First-principles data

Compound  Space group  Case  Functional  Remark  Result
Sn_Ge in a puckered GeS single layer without substrate  -  -  HSE06  such sites, shapes and spins missed their lab check  Bader charge of the Sn atom (charge -1) 0.87 e
MgZn7Se8  F-43m  Sn on Mg's site, an ordered alloy  r²SCAN  -  Bader charge of the Sn atom (defect charge +2) 1.31 e; Bader charge of the Sn atom (defect charge +1) 1.08 e; Bader charge of the Sn atom (defect charge 0) 0.91 e